AuBi2K5 in #166 / HSE06 / theoretical largest Eg near the Fermi energy: 0.862 eV / theoretical energy separation between the highest filled and lowest empty states: 0.862 eV
InSe2Y in #160 / HSE06 / theoretical largest Eg near the Fermi energy: 1.148 eV / theoretical energy separation between the highest filled and lowest empty states: 1.148 eV
InS in Pnnm, Bi substituting for S, 1 in 16 / r²SCAN+rVV10+SOC (remark: doubtful: it relaxed to a cell whose proportions differ from the given one's by over 8%) / theoretical largest Eg near the Fermi energy: 0.726 eV / theoretical energy separation between the highest filled and lowest empty states: 0.000 eV; vs expt.: undoped InS (orthorhombic, Pnnm): band gap = 2.07 eV (4.2 K)
Bi2S2Se in #71 / PBEsol / theoretical largest Eg near the Fermi energy: 0.766 eV / theoretical energy separation between the highest filled and lowest empty states: 0.766 eV